Simulation summary

Crystal & Space group & Method & Remark & ΔE$_{mix}$ vs. P4/mmm Fe$_{3}$Zn and P4/mmm Fe$_{3}$Cd [meV atom⁻¹] \\
\hline
Cd$_{2}$ZnFe$_{9}$ & Cmmm, #65 & PBEsol & doubtful: the cell and its end members may not have kept one structure & 56.07 \\